DFT results

TiAl3-type InPd3 in #139 by r2SCAN+SOC => density of states within about 0.2 eV of the Fermi level 0.381 states/eV per atom, mean Fermi velocity 6.831 10⁵ m/s
Pt3Co7Fe2 in #8, biaxially strained by -3% in the (001) plane, cell otherwise fixed by EAM (force field) => energy relative to the unstrained cell 30.70 meV/atom, mean in-plane stress, positive in tension -14.93 GPa
Ag2CuAu9 in #65, at 8 GPa by r2SCAN meta-GGA => longest distance from Cu to its first shell of neighbours 2.810 Å, change in volume -4.697 %
Ga2Ru in #70, biaxially strained by +1% in the (001) plane, cell otherwise fixed by SevenNet-l3i5 (machine-learned potential) => energy relative to the unstrained cell 3.319 meV/atom, mean in-plane stress, positive in tension 3.603 GPa
Hf2ZrTiO8 in P-42m, +1% biaxial strain in the (001) plane by r2SCANh => calculated band gap 4.77 eV
In2Y4O in #11 by MACE-MPA-0 (machine-learned potential) => lowest optical phonon at the zone centre (negative if imaginary) 43.77 cm⁻¹
C24H16S2 in #14, at 0.5 GPa by SCC-DFTB+LJ (tight binding) (remark: doubtful) => hole mass (harmonic mean over directions) 5.031 m_e
SbCl5 in P21/c, at 4 GPa by DFT-LDA (remark: without LO-TO splitting) => highest zone-center phonon 380 cm-1